compound	symmetry	case	method	remark	surface energy [J/m²]	experimental value
Co1 Fe2 Pd1 (1 1 0) surface	P4/mmm	slab thickness = 7.8 Å	LDA	doubtful: it includes the strain energy of another functional's geometry	2.68	-
ordered AlP0.5As0.5 (11-20) surface	R3m	slab thickness = 7.9 Å	PET-OMat-S (machine-learned potential)	-	0.76	-
Se1 Te1 (1 1 0) surface	P4/mmm	slab thickness = 11.6 Å	PBEsol	-	0.20	-
cubic double perovskite Ba2YNbO6 (1 1 0) surface	-	slab thickness = 12.0 Å	MACE-MPA-0 (machine-learned potential)	-	1.21	-
Mg4TeSe3	R3m	(11-20) surface, 4.3 Å film	SCAN	doubtful: it includes the strain energy of another functional's geometry	0.40	-
ordered Ga0.4Al0.6Sb (0 1 0) surface	Cm	slab thickness = 8.8 Å	PBE+D3(BJ)	doubtful: it includes the strain energy of another functional's geometry	0.69	-
ordered W0.5Mo0.5Ge0.5Si1.5 (1 1 0) surface	P4mm	slab thickness = 4.6 Å	PW91	doubtful: it includes the strain energy of another functional's geometry	1.94	-
Tl	Im-3m	(111) surface, 12.6 Å film	PET-OMAD-S (machine-learned potential)	-	0.40	Tl (phase not stated): mean surface energy 0.56 J/m² (553 K)
ordered Sn0.5Si0.5O2 (1 1 0) surface	I41/amd	slab thickness = 11.6 Å	PET-OMAD-S (machine-learned potential)	-	1.19	-
Ag	Fm-3m	(111) surface, 18.7 Å film	rev-vdW-DF2	doubtful: it includes the strain energy of another functional's geometry	1.00	Ag (Fm-3m): mean surface energy 1.1 J/m²
ordered Hg0.5Zn0.5Te (11-20) surface	P3m1	slab thickness = 6.8 Å	PBE	-	0.12	-
rock-salt NbC (0 0 1) surface	-	slab thickness = 11.2 Å	r²SCAN	doubtful: it includes the strain energy of another functional's geometry	1.56	NbC (Fm-3m): mean surface energy 2.35 J/m²
Al1 B1 N2 (11-20) surface	P3m1	slab thickness = 8.6 Å	PW91	doubtful: it includes the strain energy of another functional's geometry	1.14	-
θ-Al2O3 (1 0 0) surface	C2/m	slab thickness = 11.6 Å	r²SCAN	-	0.80	Al2O3 (phase not stated): mean surface energy 0.905 J/m² (face)
ordered Sc0.5In0.5N (1 1 0) surface	P4/mmm	slab thickness = 6.8 Å	PET-MAD-S 1.6 (machine-learned potential)	-	1.13	-
Cd1 Se1 Te2 Zn2 (11-20) surface	P3m1	slab thickness = 8.5 Å	PBE+D3	doubtful: it includes the strain energy of another functional's geometry	0.32	-
Nb1 W1 (1 0 0) surface	Cmmm	slab thickness = 8.1 Å	PBE	-	3.20	-
tetragonal LaC2	I4/mmm	(001) surface, 16.3 Å film	PBEsol	-	0.93	-
Ca1 N1 Sr1 (1 1 0) surface	P2/m	slab thickness = 6.3 Å	PBEsol	-	0.58	-
ordered In0.5Ga0.5P0.25As0.75 (11-20) surface	R3m	slab thickness = 4.1 Å	PET-MAD-S 1.6 (machine-learned potential)	-	0.48	-
Bi1 Pd1 Sb1 (0 0 1) surface	P-1	slab thickness = 12.6 Å	WC	doubtful: it includes the strain energy of another functional's geometry	0.44	-
H1 Se1 Y1 (11-20) surface	P-6m2	slab thickness = 9.5 Å	PET-MAD-S 1.6 (machine-learned potential)	-	1.09	-
face-centered cubic Pd (0 0 1) surface	-	slab thickness = 3.9 Å	MEAM (force field)	-	1.73	Pd (fcc, Fm-3m): mean surface energy 2.1 J/m²
ordered Ge0.5Si0.5O2 (1 1 0) surface	I41md	slab thickness = 6.5 Å	PBEsol	-	1.10	-
CsCl-type LaHg	Pm-3m	(110) surface, 16.6 Å film	PBE	-	0.66	-
C1 Si9 (11-20) surface	R3m	slab thickness = 7.4 Å	Tersoff (force field)	-	1.03	-
monoclinic Ag2CO3 (0 0 1) surface	-	slab thickness = 9.8 Å	PBEsol	-	0.34	-
ferroelectric LiTaO3 (11-20) surface	-	slab thickness = 5.2 Å	PET-OMAD-S (machine-learned potential)	-	1.14	-
ordered Zr0.5Ti0.5S2 (0 1 0) surface	P21/m	slab thickness = 5.6 Å	PBE	-	0.64	-
Bi1 S2 (0 0 1) surface	C2/m	slab thickness = 4.4 Å	r²SCAN	-	0.12	-
Al1 Si2 Y2 (1 0 0) surface	Immm	slab thickness = 12.2 Å	revPBE	doubtful: it includes the strain energy of another functional's geometry	1.30	-
Cu1 O1 (1 0 1) surface	P42/mmc	slab thickness = 10.3 Å	PBE+D3(BJ)	doubtful: it includes the strain energy of another functional's geometry	0.98	-